{"compound": "bare Ru(0001)", "system": "reacted tricarbonyl(2,3-dimethylbutadiene)ruthenium (split into C8H10O2Ru (on Ru) and CO (on Ru)), coverage 0.99 per nm²", "method": "r2SCAN on r2SCAN+rVV10 geometries", "remark": "other products may be lower", "adsorbate-modified work function [eV]": 4.48}